Within phonons alone in r2SCAN, at 300 K, HfNiCu2 (Pmmn) is found to have a mean free path of electrons at 300 K in r2SCAN of 7.2 nm. The (210) surface of K2AgSbS3 (P213) was studied in r2SCAN+rVV10 (remark: perhaps lowered by a distortion), where its surface energy equals 0.4 J/m2. Sc2InO (Cmcm) was studied in HSE06, where its calculated band gap equals 0.0 eV. Y3C4I2 (Cmc21) was studied in rev-vdW-DF2, where its net magnetic moment equals 0.0 μB/atom. Within r2SCAN+rVV10, the (110) facet of MgZn$_{2}$Cl$_{6}$ (magnesium zinc chloride) (I2$_{1}$2$_{1}$2$_{1}$) (remark: perhaps lowered by a distortion) is found to have a surface energy of 0.4 J/m2. Hf$_{3}$TeSe (I4mm) was studied in PBEsol, where its density equals 11.28 g/cm³, its energy above competing phases equals 28 meV/atom and its states at Fermi level equals 0.42 per eV per atom. V3Si2O8 (P21/c) was studied in HSE06, where its largest atomic moment equals 2.22 μB, its magnetisation equals 0.00 T and its lead of parallel spins over the best other order equals -14 meV per magnetic atom. Within r2SCAN, intermetallic Ti$_{2}$RuOs (Fm-3m) is found to have a shear modulus of 132 GPa and a Young's modulus of 337 GPa. zinc(II) oxide (ZnO) was studied in r2SCAN's bands and phonons, by Fröhlich's formula, where its Fröhlich coupling α of the more strongly coupled carrier, with r2SCAN's phonons equals 2.0. Within r2SCAN, Y$_{3}$Ga$_{4}$IrO$_{12}$ (yttrium gallium iridium oxide) (Ia-3) is found to have a density of 6.55 g/cm³, an energy above competing phases of 37 meV/atom and a cohesive energy of 5.84 eV/atom. A dilute solid solution of copper in Sc$_{8}$Ti$_{7}$N$_{14}$ (scandium titanium nitride) (C2/m) was studied in r2SCAN, where its heat of solution of Cu equals 3.48 eV, its heat of solution of Cu at saturation equals 3.48 eV, its change of volume by one atom of Cu equals 11.5 Å³ and its excess of the heat at saturation over that from the element equals 0.00 eV. Within r2SCAN, intermetallic Ba$_{2}$Au$_{3}$Zn (P6/mmm) is found to have a volume of 28 Å³/atom. CsTi$_{6}$Sb$_{8}$ (cesium titanium antimonide) (P6/mmm) was studied in r2SCAN+rVV10, where its net magnetic moment equals 0.0 μB/atom. The (103) facet of Zr$_{6}$O$_{11}$ (zirconium oxide) (Pmm2) was studied in r2SCAN (remark: may be polar), where its surface energy equals 1.2 J/m2. BiTeSe (P-1) was studied in r2SCAN+rVV10, where its net magnetic moment equals 0.0 μB/atom. Within r2SCAN+rVV10, Zr$_{5}$TlB$_{8}$Bi (P3m1) is found to have a density of 7.92 g/cm³, an energy above competing phases of 65 meV/atom, a cohesive energy of 6.55 eV/atom and a states at Fermi level of 0.13 per eV per atom. CrPt$_{5}$Si (chromium platinum silicide) (P4/mmm) was studied in r2SCAN, where its density equals 16.53 g/cm³, its energy above competing phases equals 0 meV/atom, its cohesive energy equals 5.74 eV/atom and its states at Fermi level equals 0.87 per eV per atom. Within r2SCAN, Zn4AlAsS4 (I-4) is found to have a volume of 20 Å³/atom. Within r2SCAN, Mg$_{6}$TaSb$_{2}$N$_{9}$ (C2/m) is found to have a volume of 11 Å³/atom. Ba$_{3}$Mo$_{2}$O$_{7}$ (barium molybdenum oxide) (I4/mmm) was studied in r2SCAN, where its calculated band gap equals 0.2 eV. A neutral scandium-site vacancy (VSc) in intermetallic Sc$_{3}$NiPd$_{2}$ (P4/mmm) (at the Sc-rich extreme) was studied in r2SCAN, where its formation energy equals 2.2 eV. Within r2SCAN, the (10-11) facet of strontium digermanide (SrGe$_{2}$) (P-3m1) is found to have a surface energy of 0.7 J/m2. Within PBEsol, elemental silver (Ag) (C2/m) is found to have a mean surface energy of the equilibrium shape of 0.79 J/m², a share of the equilibrium shape on its main form of face of 37 %, a flatness of the equilibrium shape of 1.45, an elongation of the equilibrium shape of 1.13, a sphericity of the equilibrium shape of 0.88 and a formation energy of a 5 nm particle of 0.194 eV per atom. Experimentally, Ag (Fm-3m) has a mean surface energy of 1.14 J/m² (crystal-vapor). Within r2SCAN, LiMnPd$_{14}$S$_{16}$ (lithium manganese palladium sulfide) (Cm) is found to have a largest atomic moment of 3.72 μB, a magnetisation of 0.00 T and a lead of parallel spins over the best other order of -1 meV per magnetic atom. Li2CuGeS4 (I-42m) was studied in r2SCAN, where its bulk modulus equals 47 GPa. Within r2SCAN+rVV10, MgSnS2 (R-3m) is found to have a binding energy of a hydrogen-like acceptor of 1.1 meV, an orbital radius of a hydrogen-like acceptor of 82.1 Å, a binding energy of a hydrogen-like donor of 1.2 meV, an orbital radius of a hydrogen-like donor of 75.9 Å and a static permittivity that screens a point charge of 76.0. Within r2SCAN+rVV10, Li$_{4}$BeAl$_{6}$SiO$_{8}$N$_{4}$ (Pmn2$_{1}$) is found to have a shear modulus of 79 GPa and a Young's modulus of 199 GPa. Within r2SCAN, Chevrel-phase Mo$_{3}$Se$_{4}$(10-11) (remark: on (10−11), N next to Mo, H to Se) is found to have a barrier to splitting gaseous NH3 in r2SCAN of 0.72 eV, a barrier to splitting adsorbed NH3 in r2SCAN of 1.99 eV, a transition-state energy for splitting NH3 in r2SCAN of 0.72 eV and an energy of NH3's fragments side by side in r2SCAN of 0.47 eV. Within r2SCAN+rVV10, Nb$_{6}$Hg$_{2}$Ga$_{2}$C$_{3}$ (niobium mercury gallium carbide) (P-3m1) is found to have a bulk modulus of 167 GPa. Ba$_{2}$CdAs$_{2}$ (barium cadmium arsenide) (Pmmn) was studied in a fit to the RPA's screening (on r2SCAN's bands), where its inverse range of the screening equals 1.16 Å⁻¹. Within PBEsol, Ti$_{8}$VB$_{18}$ (titanium vanadium boride) (P6/mmm) is found to have a shear modulus of 267 GPa and a Young's modulus of 602 GPa. BaPdPtTlIn(100) (P4/nmm) was studied in r2SCAN, where its surface energy equals 0.7 J/m2.